Simulation summary

With r2SCAN+rVV10, we obtain for Na2YPaTe4 (P2/m, no. 10) a minimum yttrium–tellurium bond distance d_min of 3.09 Å, a minimum protactinium–tellurium bond distance d_min of 3.13 Å and a minimum sodium–tellurium bond distance d_min of 3.17 Å. With r2SCAN, we obtain for Ti3CoIr2 (P4/mmm) a minimum titanium–cobalt bond distance d_min of 2.59 Å and a minimum titanium–iridium bond distance d_min of 2.66 Å. Calculations on HfFeSi2 (Pnma, no. 62) with r2SCAN yield a minimum iron–silicon bond distance d_min of 2.26 Å and a minimum hafnium–silicon bond distance d_min of 2.70 Å. Calculations on Rb2PtBr2F4 (I4/mmm, no. 139) with r2SCAN yield a minimum platinum–fluorine bond distance d_min of 1.96 Å, a minimum platinum–bromine bond distance d_min of 2.46 Å and a minimum rubidium–fluorine bond distance d_min of 3.26 Å. With r2SCAN+rVV10, we obtain for C12H10N2PtS2 (C2/c, no. 15) a minimum hydrogen–carbon bond distance d_min of 1.08 Å, a minimum nitrogen–carbon bond distance d_min of 1.34 Å, a minimum carbon–sulfur bond distance d_min of 1.74 Å and a minimum nitrogen–platinum bond distance d_min of 2.04 Å. With r2SCAN, we obtain for BaPtCuAl (R3m) a minimum platinum–aluminum bond distance d_min of 2.54 Å, a minimum copper–aluminum bond distance d_min of 2.57 Å and a minimum barium–copper bond distance d_min of 3.19 Å. With r2SCAN+rVV10, we obtain for C14H18Br2N2O2 (P2_1/c, no. 14) a minimum hydrogen–nitrogen bond distance d_min of 1.02 Å, a minimum carbon–hydrogen bond distance d_min of 1.08 Å, a minimum carbon–oxygen bond distance d_min of 1.23 Å, a minimum C–C interatomic distance of 1.39 Å and a minimum carbon–bromine bond distance d_min of 2.03 Å. Calculations on In (P4132) with r2SCAN yield a minimum In–In interatomic distance of 3.21 Å. Calculations on HgGaCl3 (P2_1, no. 4) with r2SCAN+rVV10 yield a minimum gallium–chlorine bond distance d_min of 2.18 Å and a minimum mercury–gallium bond distance d_min of 2.47 Å. With r2SCAN, we obtain for MgCuZn11 (C2/m, no. 12) a minimum copper–zinc bond distance d_min of 2.51 Å, a minimum Zn–Zn interatomic distance of 2.52 Å and a minimum magnesium–zinc bond distance d_min of 3.04 Å. With r2SCAN, we obtain for LaScAg2Sn2 (P3m1, no. 156) a minimum silver–tin bond distance d_min of 2.72 Å, a minimum scandium–silver bond distance d_min of 2.98 Å and a minimum lanthanum–tin bond distance d_min of 3.27 Å. With r2SCAN, we obtain for Ba4Al3Si (Pmm2) a minimum aluminum–silicon bond distance d_min of 2.67 Å, a minimum Al–Al interatomic distance of 2.68 Å and a minimum barium–aluminum bond distance d_min of 3.49 Å. With r2SCAN+rVV10, we obtain for CsRbHg2Cl6 (C2/c) a minimum mercury–chlorine bond distance d_min of 2.47 Å, a minimum rubidium–chlorine bond distance d_min of 3.35 Å and a minimum cesium–chlorine bond distance d_min of 3.40 Å. Calculations on SrFePdAs2 (I-4m2, no. 119) with r2SCAN yield a minimum iron–arsenic bond distance d_min of 2.47 Å, a minimum palladium–arsenic bond distance d_min of 2.47 Å and a minimum strontium–arsenic bond distance d_min of 3.35 Å. Calculations on Zr2FeCo (P4/mmm, no. 123) with r2SCAN yield a minimum zirconium–cobalt bond distance d_min of 2.77 Å and a minimum zirconium–iron bond distance d_min of 2.77 Å. With r2SCAN, we obtain for Ca3PaPu2N6 (C2/m, no. 12) a minimum protactinium–nitrogen bond distance d_min of 2.32 Å, a minimum plutonium–nitrogen bond distance d_min of 2.41 Å and a minimum calcium–nitrogen bond distance d_min of 2.55 Å. Calculations on Bi3Te2S (P-3m1, no. 164) with r2SCAN+rVV10 yield a minimum bismuth–sulfur bond distance d_min of 3.00 Å, a minimum Bi–Bi interatomic distance of 3.01 Å and a minimum bismuth–tellurium bond distance d_min of 3.04 Å. Calculations on LiSr2InBr6 (R3, no. 146) with r2SCAN+rVV10 yield a minimum lithium–bromine bond distance d_min of 2.75 Å, a minimum strontium–bromine bond distance d_min of 3.01 Å and a minimum indium–bromine bond distance d_min of 3.11 Å. Calculations on PtAlSn (F-43m) with r2SCAN yield a minimum platinum–aluminum bond distance d_min of 2.67 Å and a minimum platinum–tin bond distance d_min of 2.67 Å. With r2SCAN, we obtain for DyCuPb (P63mc) a minimum copper–lead bond distance d_min of 2.74 Å and a minimum dysprosium–copper bond distance d_min of 2.92 Å. With r2SCAN, we obtain for PaPu2Zn6 (R-3m, no. 166) a minimum Zn–Zn interatomic distance of 2.69 Å and a minimum protactinium–plutonium bond distance d_min of 2.83 Å. Calculations on TiCuGeSi (P4/nmm, no. 129) with r2SCAN yield a minimum copper–germanium bond distance d_min of 2.46 Å, a minimum Si–Si interatomic distance of 2.55 Å and a minimum titanium–germanium bond distance d_min of 2.65 Å. With r2SCAN+rVV10, we obtain for Ba2ScAlS5 (Cmc2_1, no. 36) a minimum aluminum–sulfur bond distance d_min of 2.20 Å, a minimum scandium–sulfur bond distance d_min of 2.45 Å and a minimum barium–sulfur bond distance d_min of 3.09 Å. With r2SCAN+rVV10, we obtain for NaPuCl6 (P-31m, no. 162) a minimum plutonium–chlorine bond distance d_min of 2.52 Å and a minimum sodium–chlorine bond distance d_min of 2.82 Å.